Simulation summary

Crystal & Space group & Theory & Remark & Highest phonon wavenumber at q = 0 (without LO–TO splitting) [1/cm] \\
\hline
TiNb2N3 & P-3m1 & PET-OMat-S (machine-learned potential) & without LO-TO splitting & 531 \\